Computed values

## Ni$_2$CuAl$_2$ (P3m1)
r2SCAN+rVV10 results
ρ × λ parallel to the c axis: 11.29 10⁻¹⁶ Ω m²

## LaSiAl$_3$ (I4mm), lattice parameters set to LaGaAl$_3$ values
PBEsol results
ρ × λ parallel to the c axis: 11.70 10⁻¹⁶ Ω m²

## AgAuIn$_2$ (P$\bar{3}$m1)
PBEsol results
remark: doubtful
ρ × λ parallel to the c axis: 10.25 10⁻¹⁶ Ω m²

## LaZnSi (I$\bar{4}$m2)
PBEsol results
remark: doubtful
ρ × λ parallel to the c axis: 18.08 10⁻¹⁶ Ω m²

## CaZn$_3$Ge (P4mm)
r2SCAN results
ρ × λ parallel to the c axis: 19.79 10⁻¹⁶ Ω m²

## SrCa2LiN (No. 123), using the SrCa2AgN cell parameters
PBEsol results
ρ × λ parallel to the c axis: 17.30 10⁻¹⁶ Ω m²

## TaCu$_2$Al$_3$ (P4/mmm)
r2SCAN results
ρ × λ parallel to the c axis: 15.73 10⁻¹⁶ Ω m²

## Ru$_5$Al (P$\bar{6}$m2)
PBEsol results
ρ × λ parallel to the c axis: 22.73 10⁻¹⁶ Ω m²

## TiRh$_2$In (P4/mmm)
PBEsol results
remark: doubtful
ρ × λ parallel to the c axis: 53.90 10⁻¹⁶ Ω m²

## TaNbMo$_4$ (P$\bar{3}$m1)
r2SCAN results
ρ × λ parallel to the c axis: 7.335 10⁻¹⁶ Ω m²

## PtIrSi (P4/nmm), lattice parameters set to PtNiSi values
PBEsol results
ρ × λ parallel to the c axis: 12.81 10⁻¹⁶ Ω m²

## LaCo$_2$B$_2$ (I4/mmm), pressurized to 12 GPa
PBEsol results
ρ × λ parallel to the c axis: 8.466 10⁻¹⁶ Ω m²

## LaTi$_3$ (P$\bar{6}$m2)
r2SCAN results
ρ × λ parallel to the c axis: 24.30 10⁻¹⁶ Ω m²

## Mo$_2$Co (I4/mcm), lattice parameters set to Ta$_2$Co values
r2SCAN results
ρ × λ parallel to the c axis: 8.011 10⁻¹⁶ Ω m²

## AuInSn (P6$_3$mc)
PBEsol results
ρ × λ parallel to the c axis: 11.95 10⁻¹⁶ Ω m²
relative energy vs. the F$\bar{4}$3m polymorph: 59.04 meV per atom

## LuNi$_2$B$_2$C (I4/mmm)
r2SCAN results
ρ × λ parallel to the c axis: 9.280 10⁻¹⁶ Ω m²